Computed values

| Crystal | System | Theory | Remark | Result |
|---|---|---|---|---|
| the gas-phase ligand exchange BF3 + AlCl3 → BClF2 + AlCl2F | - | collision-limit rate theory on ωB97M-V//ωB97X-D3(BJ) | not checked against measurements; no saddle was found, and the real rate may be far lower | log10 k∞ at 100 °C (upper limit, k∞ in cm³ molecule⁻¹ s⁻¹) -14.1; log10 k∞ at 200 °C (upper limit, k∞ in cm³ molecule⁻¹ s⁻¹) -12.9; log10 k∞ at 300 °C (upper limit, k∞ in cm³ molecule⁻¹ s⁻¹) -12.1; log10 k∞ at 400 °C (upper limit, k∞ in cm³ molecule⁻¹ s⁻¹) -11.5 |
| amorphous GaZnO_x (Ga/Zn = 1/5) | O atom (bonded to 4 Zn at 1.89 to 2.19 Å), pristine, quenched model 1 | HSE06 on r2SCAN geometries | such values missed their lab check; a learned potential made the glass | C_Q(¹⁷O) -3.24 MHz |
| silicon (Si) | substitutional Au, charge 0, spin 1/2, about C1 symmetry, nucleus: Si with 3 Si at 2.33 to 2.38 Å and 1 Au at 2.44 Å, 3.97 Å from the atom with the most spin | HSE06 hybrid DFT | not the lowest state that a search found; the ground state is unsure; the isotropic part lacks core polarization | eigenvalue of A(²⁹Si) closest to zero -52.7 MHz; ²⁹Si A-tensor principal component of second-largest magnitude -54.2 MHz; silicon-29 hyperfine interaction along the principal axis of strongest coupling -119 MHz |
| unmodified ruthenium (0001) | ordered monolayer of the amine C4H11N (R-NH2 → RNH2*, R = butyl) | rev-vdW-DF2 | this kind of calculation missed its lab check | grafting density giving the lowest per-molecule energy (of 3.97, 4.54 and 5.29) 3.97 molecules/nm² |
| (101) face of alpha-cristobalite SiO2 carrying 4.9 hydroxyls per square nanometre as single silanols | surface O atom (bonded to Si, and to Hf of the adsorbate; 0.3 Å below the adsorbate-free surface's top heavy atom) beside the adsorbed product of the step Hf-O-H* + Ti(OMe)4 → Hf-O-Ti(OMe)3* + MeOH (earlier: HfCl4 binds at O-H and loses Cl as HCl, then H2O replaces the grafted group's Cl with OH, releasing HCl (three times)), θ = 0.61 nm⁻² | r2SCAN ΔSCF on r2SCAN+rVV10 geometries | its lab check passed, but had no case like this; the product may have lower forms | BE(O 1s) relative to E_vac of the surface prior to adsorption (single-line experimental calibration) 536.74 eV; O 1s binding energy shift relative to the substrate peak -1.23 eV; initial-state O 1s chemical shift referenced to the substrate signal -0.66 eV; final-state (screening) contribution to the O 1s binding energy shift from the substrate line -0.57 eV |
| breakdown of Co(PF2)(PF3) already adsorbed on Al/Co-terminated CoAl(110) into Co(PF3)* and PF2* | - | optB88-vdW//rev-vdW-DF2 | this method puts whole depositions too far uphill | energy of reaction with all species adsorbed separately 0.06 eV |
| wurtzite AlN alloyed with B at 6.25% of the cation sites | stress-free, single Al45B3N48 special quasirandom structure, collective polarization reversal through the hexagonal-BN-like intermediate | r2SCAN+rVV10 | - | half the switched polarization along c 138.2 μC cm⁻²; mean displacement of the anion sublattice relative to the cation sublattice 1.169 Å; effective charge of an anion over its travel -2.97 e |
| amorphous InGaZnO4 of low density (5.53 g/cm³) | O atom (bonded to 1 In and 2 Ga; 2.77 Å from the defect) at an O vacancy holding one H (charge -1; as H on metal; the missing O was bonded to 1 Ga and 2 Zn; nearest metals Ga at 1.8 Å, Zn at 2.1 Å, Zn at 2.6 Å, In at 2.9 Å and Ga at 3.1 Å) | r2SCAN meta-GGA | not checked against measurements; a learned potential made the glass; the structure isn't a minimum in HSE06; it may ionize in a larger cell; metals trap two of the electrons, and in HSE06 such forms are almost never as stable as charge +1; includes a lasting rearrangement of the glass; without the cell's charged background, about 0.2 eV higher per unit of positive charge; with the core hole its sign may differ | initial-state O 1s binding energy relative to the average for oxygen in the defect-free film -0.19 eV; O 1s BE shift (initial state only, same atom, defective minus pristine) -0.06 eV |